Within ωB97M-V/SMD//B3LYP-D4, the second transition state in the aqueous cleavage of the Si-Sb bond of Si(OH)3-SbH2 (a cluster model of antimony-doped silicon) by HF (3 further explicit waters, etchant at 1 mol/L, associative path; at this point: Si-Sb breaks) is found to have a Si–Sb(leaving group) Wiberg bond index of 0.36, an IAO atomic charge at the Si centre of 1.84 e and an intrinsic atomic orbital (IAO) charge of the departing antimony of -0.40 e. When Pt (Fm-3m) is measured, the mean surface energy is 2.28 J/m² (at the melting point). Within LDA on rescaled PBEsol geometries, the Pt(100) surface (Fm-3m) (assuming the surface does not reconstruct) (remark: not checked against measurements) is found to have an E_surf of 2.41 J/m^2. Within DFT-HSE06, the V_O + 2H defect close to the Al₂O₃/GaN(0001) interface (4.8 Å deep in a-Al₂O₃ on Ga-face GaN (0001), interface 1) (remark: one site in one model; the passivant doesn't stay bonded at the defect; this method missed its lab check) is found to have an A_iso(27Al) of the atom with the highest spin population, q = +3 of 681.6 MHz. Within DFT-PBEsol, the band of the bend of NH bonded to three Al (mixed with the Mo-O stretch of O bonded to Mo; the lower in wavenumber of 2 such; one mode per cell) at the reacting site after the step N-H* + MoO2Cl2 → N-MoO2Cl* + HCl on AlN(10-10) fully covered with Al–NH₂ and N–H groups (one adsorbate per top-layer Al or N) (0.9 nm² per periodic cell) (remark: not checked against measurements; the product may have lower forms; rough, from few k-points) is found to have an integrated IR absorption intensity per cell, summed over both in-plane polarisations of 170 km/mol. Hf on Al's site next to N on O's site in rhombohedral LaAlO3 (R-3c) (charge +2) was studied in DFT-r2SCAN (remark: such values missed their lab check), where its O 1s initial-state CLS (binding-energy scale, perfect-crystal reference) of one atom at a distance of 2.2 Å from the defect centre equals 0.48 eV, its O 1s core-electron binding energy shift ΔCEBE referenced to defect-free bulk (initial-state model, mean of 2 atoms at a distance of 2.3 Å from the defect centre) equals 0.62 eV, its O 1s initial-state CLS (binding-energy scale, perfect-crystal reference) of one atom at a distance of 2.4 Å from the defect centre equals 0.74 eV, its O 1s initial-state CLS (binding-energy scale, perfect-crystal reference) of one atom at a distance of 2.5 Å from the defect centre equals 2.70 eV, its O 1s initial-state CLS (binding-energy scale, perfect-crystal reference) of one atom at a distance of 3.1 Å from the defect centre equals 0.71 eV and its O 1s initial-state CLS (binding-energy scale, perfect-crystal reference) of one atom at a distance of 3.3 Å from the defect centre equals 0.10 eV. gaseous Hthd (name: 2,2,6,6-tetramethyl-3,5-heptanedione (enol)) was studied in G0W0@ωB97X-D3(BJ)//ωB97X-D3(BJ), where its IE of occupied level 7, numbered from the top with degenerate levels merged equals 13.3 eV, its IE of occupied level 8, numbered from the top with degenerate levels merged equals 13.8 eV, its IE of occupied level 9, numbered from the top with degenerate levels merged equals 14.1 eV, its IE of occupied level 10, numbered from the top with degenerate levels merged equals 14.7 eV, its IE of occupied level 11, numbered from the top with degenerate levels merged equals 15.2 eV and its IE of occupied level 12, numbered from the top with degenerate levels merged equals 15.3 eV. An In atom (bonded to 5 O; 3.31 Å from the defect) at interstitial H (charge -1; as H on metal; nearest metals In at 1.9 Å, In at 2.0 Å, In at 2.9 Å, In at 3.3 Å and In at 3.4 Å) in amorphous In2O3 was studied in DFT-r2SCAN (remark: such values missed their lab check, which had only other elements; a learned potential made the glass; the structure isn't a minimum in HSE06; usually not the lowest form at this charge), where its ¹¹⁵In C_Q equals -164 MHz and its electric-field-gradient (EFG) asymmetry η equals 0.56. the reaction Ru(tmm)(CO)* → Ru(CO)* + tmm* on Al/Ru-terminated RuAl(110) (tmm: trimethylenemethane) was studied in optB88-vdW//rev-vdW-DF2 (remark: the same calculation in rev-vdW-DF2 missed its lab check; no saddle, and the path may rise further; the top lies below the separated reactants or products), where its barrier along the proposed path, relative to the adsorbed reactant equals 0.66 eV. the first transition state in the aqueous cleavage of the Si-Si bond of SiH2(OH)-SiH3 (a cluster model of silicon) by HF with H3O⁺ (3 further explicit waters, etchant at 1 mol/L, its parts already together, associative path; at this point: Si-F forms and 3 H transfers) was studied in B3LYP-D4/C-PCM, where its Si(central)–Si(leaving) bond length equals 2.345 angstrom, its imaginary frequency magnitude equals 228 cm⁻¹, its d(Si–F) of the forming bond equals 2.205 angstrom and its ∠(incoming group···central atom–leaving group) equals 80 °. heavily doped CdTe (F-43m) with 6.25% substitution of Te by Cl ([Cl] = 9.0×10²⁰ cm⁻³) (ordered doping with neutral centers, lattice parameters constrained to undoped r2SCAN+rVV10 values, excluding spin-orbit coupling) was studied in HSE06 on r2SCAN geometries (remark: this method missed its lab check; the sampled k-points may miss some valleys), where its absorption-edge blueshift for the pristine host with as many added electrons and a uniform compensating background equals 1.288 eV, its Drude effective mass of the pure host with as many conduction electrons on a homogeneous positive background equals 0.354 mₑ and its intraband plasma frequency of the pure host at equal electron doping with a homogeneous neutralizing background equals 1.88 eV. Within DLPNO-CCSD(T)/CBS//B3LYP-D4 plus ωB97M-V/SMD solvation, neutral Si–N bond hydrolysis in SiF₃–N(CH₃)₂ (SiCN cluster model) in water (3 additional explicit water molecules, pure water, associative mechanism) (remark: this method missed its lab check; ωB97M-V's Si-N barriers are far below those from measured etch rates) is found to have a ΔG‡(25 °C, largest rise from reactants or any earlier minimum) of 46.1 kJ/mol and a log10 of the Eyring rate constant per bond (s⁻¹) in pure water at 25 °C of 4.7. a tin cluster of 2 atoms on Ru(0001) precovered with a complete H layer in fcc threefold hollows (prior to any reaction with the substrate) was studied in DFT-PBEsol (remark: the same calculation in r2SCAN+rVV10 missed its lab check; the heaped form may be barely stable, or a saddle), where its E(heaped or upright) − E(flat-lying) equals 2.70 eV. Lead substituting for gallium in monoclinic Ga₂O₃ (octahedrally coordinated Ga site, q = +1, defect density 1e20 cm⁻³, without phonon-carrier scattering) was studied in r2SCAN + T-matrix and Boltzmann transport (remark: this method missed its lab check on dopants that give free carriers; the defect's scattering is probably a little low), where its average phonon-defect relaxation rate 1/τ at 1.5 THz, force-constant change only equals 0.71 ns⁻¹, its average phonon-defect relaxation rate 1/τ at 2 THz, force-constant change only equals 3.0 ns⁻¹, its average phonon-defect relaxation rate 1/τ at 3 THz, force-constant change only equals 27 ns⁻¹, its average phonon-defect relaxation rate 1/τ at 4 THz, force-constant change only equals 43 ns⁻¹ and its average phonon-defect relaxation rate 1/τ at 6 THz, force-constant change only equals 46 ns⁻¹. Within DFT-HSE06, an O vacancy with 2 N in place of 2 O beside it near the interface of Al2O3 on As-terminated In0.5Ga0.5As(001) (1.0 Å into the amorphous Al2O3 from interface 1, the upper As-terminated (001) face of In0.5Ga0.5As against Al2O3) (remark: one site in one model; its depth differs with its charge) is found to have a net spin polarization N↑ − N↓ in charge state 0 of 0.00 Bohr magnetons. Within r2SCAN on HSE06 geometries, gallium substituting for aluminum neighboring magnesium substituting for aluminum in α-Al₂O₃ (R-3c) (charge +1, spin 1, about C1 symmetry, nucleus: O with 4 Al at 1.88 to 2.05 Å, 7.2 Å from the atom with the most spin) (remark: in a test radical the isotropic part was over 25% off the all-electron value) is found to have a ¹⁷O isotropic hyperfine coupling constant of -14.7 MHz and a ¹⁷O anisotropic hfi parameter (A∥ − a)/2 of -16.1 MHz. Within B3LYP-D4/C-PCM with no outer waters, the aqueous [Ge(C₄H₃O₅)(OH)₃]²⁻ ion (trigonal bipyramidal, singlet, ligand bound by 1 alcohol O and 1 carboxyl O; ligand, in any protonation state: L-malate) is found to have a length of the Ge–O bond to the ligand's alcohol group of 1.825 angstrom, a length of the bond between Ge and the carboxyl O of the ligand of 2.058 angstrom, a shortest Ge–OH bond length of 1.800 angstrom and a greatest germanium–oxygen distance to coordinated OH⁻ of 1.836 angstrom.